Calculated properties

| Crystal | Space group | Method | Result |
|---|---|---|---|
| SrPt2Zn2 | P4/nmm | DFT (r2SCAN) | NN Pt–Zn separation 2.52 Å; NN Sr–Zn separation 3.26 Å |
| NiVSbO6 | P-31c | r²SCAN+U | Curie-Weiss temperature θCW -19 K |